Calculated properties

Within an optimally tuned hybrid (PBE-based, with a spin-orbit correction), α-LiIO3 is found to have a calculated excess of the least direct gap over the band gap, by the optimally tuned hybrid of 0.01 eV.

Within r2SCAN with independent particles and r2SCAN's gap, where absorption reaches 1 per μm, K2SiAs2 [Ibam] (remark: by direct transitions alone, 0.49 eV above the indirect gap) is found to have a photon energy at which absorption reaches 1 per μm of 1.82 eV.